| Formula | Symmetry | Functional | Remark | Result |
|---|---|---|---|---|
| Ca$_3$MoO$_6$ | P2$_1$/c, monoclinic | r2SCAN | - | electron DOS effective mass 1.5 m_0; effective conduction band density of states (300 K) 4.8e+19 cm^-3; splitting between the lowest and second-lowest conduction bands 0.00 eV; valence-band hole effective mass 5.6 m_0; m$_h$* (DOS) 9.1 m_0; VB effective density of states at room temperature 6.9e+20 cm^-3 |
| Ti6Ru5Rh | Immm | r2SCAN | - | elastic stiffness constant C$_{11}$ 367 GPa; elastic stiffness constant C$_{12}$ 130 GPa; elastic stiffness constant C$_{13}$ 186 GPa; elastic stiffness constant C$_{22}$ 415 GPa; elastic stiffness constant C$_{23}$ 130 GPa; elastic stiffness constant C$_{33}$ 368 GPa |
| HfRhGe2 | Pbam | r2SCAN | - | average QTAIM atomic volume of Hf 14.1 Å3; average QTAIM atomic volume of Rh 17.0 Å3; average QTAIM atomic volume of Ge 16.8 Å3 |
| tantalum nickel sulfide | Cmcm, orthorhombic | r²SCAN+rVV10 | - | average QTAIM atomic volume of Ni 11.3 Å3; average QTAIM atomic volume of Ta 11.8 Å3; average QTAIM atomic volume of S 24.5 Å3 |
| Pu2Rh2In | P4/mbm | r2SCAN | - | shear modulus μ 27.9 GPa; Young's modulus (Y) 76.8 GPa; lateral contraction ratio ν 0.38; calculated density 12.6 g cm⁻³; bulk modulus of elasticity 103 GPa; universal anisotropy index (5G_V/G$_R$ + K$_V$/K$_R$ − 6) 0.30 |
| BaAu$_2$SiSeS$_3$ | P1, triclinic | r²SCAN+rVV10 | - | shear modulus μ 12.1 GPa; Young's modulus (Y) 32.7 GPa; lateral contraction ratio ν 0.35; calculated density 6.16 g cm⁻³; bulk modulus of elasticity 35.1 GPa; universal anisotropy index (5G_V/G$_R$ + K$_V$/K$_R$ − 6) 2.1 |
| Nb$_2$WRh | P4/mmm, tetragonal | r2SCAN | - | partial DOS of Nb 4d states at E$_F$ per eV and Nb atom 0.86; partial DOS of W 5d states at E$_F$ per eV and W atom 0.31; partial DOS of Rh 4d states at E$_F$ per eV and Rh atom 0.79 |
| Y$_2$Co$_{12}$P$_7$ | P$\bar{6}$, hexagonal | r2SCAN | - | mean Bader charge on yttrium atoms 1.70 e; mean Bader charge on cobalt atoms 0.13 e; mean Bader charge on phosphorus atoms -0.71 e |
| Hf$_2$NbRh | P4/mmm, tetragonal | r2SCAN | - | elastic stiffness constant C$_{11}$ 196 GPa; elastic stiffness constant C$_{12}$ 174 GPa; elastic stiffness constant C$_{13}$ 113 GPa; elastic stiffness constant C$_{33}$ 217 GPa; elastic stiffness constant C$_{44}$ 78.7 GPa; elastic stiffness constant C$_{66}$ 62.5 GPa |
| C$_9$H$_8$MnO$_8$ | P$\bar{1}$, triclinic | r²SCAN+rVV10 | - | net spin moment 0.00 μB/atom |
| Zr2Pt9Ge | P4/mmm | r2SCAN | - | formation energy -0.81 eV/atom |
| Ca$_3$Mg$_7$Sn$_4$ | C2/m, monoclinic | r2SCAN | - | minimum magnesium–tin bond distance d$_{min}$ 2.86 Å; minimum calcium–tin bond distance d$_{min}$ 3.33 Å |
| Sc$_5$Ir$_4$Au | P4/mmm, tetragonal | r2SCAN | - | average QTAIM atomic volume of Sc 9.8 Å3; average QTAIM atomic volume of Ir 24.2 Å3; average QTAIM atomic volume of Au 25.7 Å3 |
| LaCo$_4$Al | Cmmm, orthorhombic | r2SCAN | - | density of states at the Fermi energy 0.53 per eV per atom |
| Ni$_6$Ir$_2$Ga | P$\bar{1}$, triclinic | r2SCAN | - | DOS at E$_F$ with SOC 1.05 per eV per atom |
| La3MgAl2O9 | P-3m1 | HSE06 | - | calculated bandgap energy 0.00 eV |
| VNi$_5$In | P4/mmm, tetragonal | r2SCAN | metallic, and in good metals electrons carry most of the heat | K/μ 2.30; longitudinal wave velocity 5.51 km/s; transverse acoustic velocity 2.89 km/s; average speed of sound 3.23 km/s; Debye temperature θ$_D$ 410 K; minimum lattice contribution to the thermal conductivity 1.1 W/(m·K) |
| ScMgHfFe | P4mm, tetragonal | r2SCAN | - | reflectance at 450 nm 51 %; reflectance at 550 nm 55 %; reflectance at 633 nm 54 %; reflectance at 650 nm 55 % |
| MgAg$_2$Sn | P4/mmm, tetragonal | r2SCAN | - | EFG tensor eigenvalue V$_{zz}$ for Mg 0.31 ×10²¹ V/m²; EFG asymmetry parameter η at the Mg site 0.00; abs(C$_Q$) for Mg 1.48 MHz; highest pure quadrupole resonance frequency of magnesium 0.444 MHz; EFG tensor eigenvalue V$_{zz}$ for Ag -5.54 ×10²¹ V/m²; EFG asymmetry parameter η at the Ag site 0.00 |
| Rh2AsTe | P4mm | r²SCAN+rVV10 | - | number of electrons in occupied 5s states per Te atom 1.8; Te 5s-band center vs. E$_F$ (occupied states) -12.40 eV; number of electrons in occupied 5p states per Te atom 3.9; Te 5p-band center vs. E$_F$ (occupied states) -4.36 eV |
| KTl$_2$InBr$_6$ | R$\bar{3}$, rhombohedral | r²SCAN+rVV10 | - | abs(C$_Q$) for Br 166 MHz; highest pure quadrupole resonance frequency of bromine 83.4 MHz |
| Bi(NO$_3$)(SeO$_3$) | C2/c, monoclinic | r²SCAN+rVV10 | - | volume 13.5 Å^3/atom |
| Rb$_2$MnPo$_2$S$_6$ | P6$_3$/mcm, hexagonal | r²SCAN+rVV10 | - | minimum manganese–sulfur bond distance d$_{min}$ 2.62 Å; minimum polonium–sulfur bond distance d$_{min}$ 2.74 Å; minimum rubidium–sulfur bond distance d$_{min}$ 3.36 Å |
| YNbRh2Sb2 | Pmn21 | r2SCAN | - | bulk modulus B 129 GPa |
| AlCrTe$_4$ | P2/m, monoclinic | r²SCAN+rVV10 | - | density of states at the Fermi energy 0.64 per eV per atom |
| K2SrP2O7 | P21/c | r2SCAN | - | electron DOS effective mass 0.52 m_0; effective conduction band density of states (300 K) 9.3e+18 cm^-3; splitting between the lowest and second-lowest conduction bands 0.59 eV; valence-band hole effective mass 13 m_0; m$_h$* (DOS) 10 m_0; VB effective density of states at room temperature 8.5e+20 cm^-3 |
| Hf$_2$Zr$_2$C$_3$ | C2/m, monoclinic | r2SCAN | - | abs(C$_Q$) for Zr 34.8 MHz; highest pure quadrupole resonance frequency of zirconium 10.2 MHz |
| NaSeF$_5$ | Pnma, orthorhombic | r2SCAN | - | E$_{hull}$ 0.0 meV/atom; E$_{coh}$ 3.32 eV/atom; calculated density 3.20 g cm⁻³ |
| HfFe$_4$Au | F$\bar{4}$3m, cubic | r2SCAN | - | unscreened Drude plasma energy 3.35 eV; lowest-energy plasmon 13.45 eV; localised surface plasmon Q factor (−ε$_1$/ε$_2$) for 633 nm light 0.19; solar absorptance of an opaque sample 38 %; daylight transmission at 10 nm thickness 21 %; mean interband ε″ (800–2500 nm) 53 |
| Mg6InGa | C2/m | r2SCAN | - | formation energy -0.07 eV/atom |
| Sc2IrPd | P4/mmm | r2SCAN | - | volume 17.2 Å^3/atom |
| Ba$_2$ScTiS$_6$ | R$\bar{3}$m, rhombohedral | r2SCAN | - | calculated density 3.88 g cm⁻³ |